Computed values

1. Ni₄Al₃Si₅ (nickel aluminum silicide) (#160): OFR2 crystallographic density Dx 4.69 g cm⁻³, DOS(EF) 0.25 per eV per atom
2. KNa10Al11O22 (Cm): r²SCAN crystallographic density Dx 2.78 g cm⁻³, decomposition energy (negative if stable) 32 meV atom⁻¹, cohesive energy of the solid 5.36 eV atom⁻¹